| crystal | space group | method | shear modulus [GPa] | Young's modulus [GPa] | Poisson ratio | density [g/cm³] | hydrostatic bulk modulus [GPa] | universal anisotropy index |
|---|---|---|---|---|---|---|---|---|
| MgPSe2S | C2/m | r2SCAN+rVV10 | 17.5 | 43.8 | 0.25 | 3.55 | 23.9 | 5.0 |